Simulation summary

- SiN (Pbca): r2SCANh net magnetic moment μ 0.00 μB per atom